Calculated properties

crystal & system & functional & remark & stable charge across the gap of Si [e] \\
\hline
SiO₂/Si(001) interface (model 3) & Si dangling bond (backed by three Si, a centre of the Pb family) with added NH2 near the interface, distance from interface 1 into the Si: 0.9 Å & r2SCAN & one site in one model; shallow levels aren't counted; a lower structure may be missing & 0.00 \\